Simulation summary

Crystal & Method & Remark & Energy of a form that breaks surface bonds, relative to the lowest intact form [eV] \\
\hline
a 4-atom Ta cluster on Si(111), with one CH3 on each top Si atom & r2SCAN+rVV10 & this method missed its lab check; reactions weren't searched for, so a lower one may exist & -6.90 \\